When RbAlBr<sub>5</sub>Cl (P1) is calculated with HSE06 (remark: doubtful: it includes the strain energy of another functional's geometry), the excess enthalpy over a mechanical mixture of P1 RbAlBr<sub>6</sub> and P1 RbAlCl<sub>6</sub> is -21.20 meV per atom.

When HfTeH<sub>2</sub> (R-3m) is calculated with r2SCAN+D3(BJ), the theoretical smallest direct gap is 0.641 eV.

We ran PBEsol on BaRhCl<sub>6</sub> (R-3m) and found that its a-axis lattice constant is 9.124 Å, its length of lattice vector c is 8.020 Å, its ρ is 3.903 g/cm³ and its avg. NN distance r<sub>NN</sub> is 2.417 Å.

When Rb<sub>2</sub>SrSnS<sub>4</sub> (I-42m) is calculated with PBEsol, the elastic constant C<sub>11</sub> is 45.61 GPa, the elastic constant C<sub>12</sub> is 2.48 GPa, the elastic constant C<sub>13</sub> is 9.44 GPa, the elastic constant C<sub>33</sub> is 73.66 GPa and the elastic constant C<sub>44</sub> is -0.27 GPa.

When ZnAsS<sub>3</sub> (C2/m) is calculated with r2SCAN+D3(BJ) (remark: without LO-TO splitting), the highest-frequency Γ mode without LO–TO splitting is 427 cm^-1.

When nadorite (PbSbO<sub>2</sub>Cl) is calculated with LDA, the formation energy from the elements is -1.42 eV atom⁻¹.

We ran r2SCAN+rVV10 on Al<sub>2</sub>PSbO<sub>8</sub> (Cmmm) and found that its reciprocal of the direction-averaged inverse hole effective mass is 1.425 mₑ.

When ordered Ga<sub>0.25</sub>Al<sub>0.75</sub>P<sub>0.75</sub>Sb<sub>0.25</sub> (Cm) (at p = 4 GPa) is calculated with MN12-SX, the theoretical smallest direct gap is 1.125 eV.

When Ta<sub>2</sub>W<sub>3</sub>Ge (R-3m) is calculated with r²SCAN, the phonon contribution to the basal-plane electrical resistivity at 300 K is 22.08 μΩ-cm, the ρ<sub>c</sub> (phonon-limited, 300 K) is 17.90 μΩ-cm, the dimensionless electron–phonon coupling λ<sub>el</sub>-ph is 0.149 and the electronic mean free path at T = 300 K is 16.59 nm.

When Mn6AlGa2Si3 (Immm) is calculated with r²SCAN, the DOS within ~0.4 eV of E<sub>F</sub> is 0.457 states/eV per atom, the spin polarisation in the vicinity of the Fermi level is -24.40 % and the highest spin magnetic moment among all atomic sites is 2.619 μ_B.

We ran r²SCAN on BeMg<sub>4</sub>Se<sub>5</sub> (I-4) and found that its ρ is 3.436 g/cm³, its avg. NN distance r<sub>NN</sub> is 2.414 Å, its a-axis lattice constant is 9.133 Å, its length of lattice vector c is 5.808 Å and its mean Mg-site bond distance (CN = 4) is 2.571 Å.

We ran r²SCAN on Cu<sub>2</sub>SiSe<sub>3</sub> (Cmc2<sub>1</sub>) and found that its formation energy from the elements is -0.35 eV atom⁻¹.